Calculated properties

formula & symmetry & method & result \\
\hline
Ca$_4$GaBi & C2/c, monoclinic & r²SCAN & magnetisation μ$_{0M}$ 0.059 T; spin polarization ratio at the Fermi level 1 % \\
Ba$_4$CeRh$_3$O$_{12}$ & C2/m, monoclinic & r²SCAN & magnetisation μ$_{0M}$ 0.039 T; spin polarization ratio at the Fermi level -65 % \\
V$_3$AlB$_4$ & Pmmm, orthorhombic & r²SCAN & magnetisation μ$_{0M}$ 0.18 T; spin polarization ratio at the Fermi level -40 % \\
Ca3MgNp2N6 & C2/m & r²SCAN & magnetisation μ$_{0M}$ 0.27 T \\